Calculations on Si–O bond rupture in Si(OH)3-OH on reaction with H3PO4 in aqueous medium (2 additional explicit water molecules, 1 M etchant, associative mechanism) with LC-ωPBE-D3(BJ)/SMD//B3LYP-D4 (remark: this method missed its lab check) yield an effective activation Gibbs energy at 25 °C (maximum rise above the lowest preceding minimum, reactants included) of 51.1 kJ/mol and a per-bond log10 TST rate (rate in s⁻¹) for 1 M etchant at T = 25 °C of 3.8.
Calculations on the reaction AlH(CH3)2* → Al(CH3)2* + H* on Al/Ni-terminated NiAl(110) precovered with 3.0 (EtCp) per nm² (1.64 nm² cell) with rev-vdW-DF2 (remark: this method puts whole depositions too far uphill) yield a ΔE of reaction with adsorbates at infinite separation of 0.08 eV.